First-principles data

HSE06 hybrid DFT gives Ag2InO4 (space group I41/a) a density of states within about 0.4 eV of the Fermi level of 0.384 states/eV per atom.

WC predicts that Sn2Si3Se6 (space group C2) has a density of states within about 0.4 eV of the Fermi level of 0.331 states/eV per atom.

r2SCAN meta-GGA gives Nb3WO8 (space group Pm-3m) (uniaxial [111] strain of +2.4%, laterally clamped) a density of states within about 0.4 eV of the Fermi level of 1.117 states/eV per atom, an energy relative to the unstrained cell of 6.232 meV/atom and a uniaxial stress, positive in tension of 8.290 GPa.

GAM gives Sc2Co3Ir3B4 (space group Cmmm) a density of states within about 0.4 eV of the Fermi level of 0.540 states/eV per atom and a highest zone-centre vibration of the computed cell of 848.2 cm⁻¹.

WC gives Ru3Pt (space group Pm-3m) a density of states within about 0.4 eV of the Fermi level of 1.022 states/eV per atom.

rev-vdW-DF2 gives HfVN2 (space group P-6) a density of states within about 0.4 eV of the Fermi level of 0.631 states/eV per atom.

r2SCAN meta-GGA gives In3Ga2B2Bi7 (space group R3m) a density of states within about 0.4 eV of the Fermi level of 0.186 states/eV per atom.

DFT (PBEsol) predicts that V4AlZn5 (space group P1) has a density of states within about 0.4 eV of the Fermi level of 0.643 states/eV per atom, a shear modulus (Hill average) of 52.50 GPa, a Young's modulus (Hill average) of 139.7 GPa, a Poisson's ratio (Hill average) of 0.330, a longitudinal speed of sound in a polycrystal of 5.503 km/s and a transverse speed of sound in a polycrystal of 2.770 km/s.

optB88-vdW gives Ag3SbO4 (space group P-43n) (+2% uniaxial strain parallel to [110]) a density of states within about 0.4 eV of the Fermi level of 0.407 states/eV per atom.

r2SCAN+D3(BJ) gives La2SbSe (space group C2/m) a density of states within about 0.4 eV of the Fermi level of 0.444 states/eV per atom.

DFT (PBEsol) gives Ti3C2Al (space group P63/mmc) a density of states within about 0.4 eV of the Fermi level of 0.319 states/eV per atom.

AM05 predicts that MnCd3O4 (space group Pmmm) has a density of states within about 0.4 eV of the Fermi level of 0.116 states/eV per atom and a largest spin moment on one atom of 4.334 μB.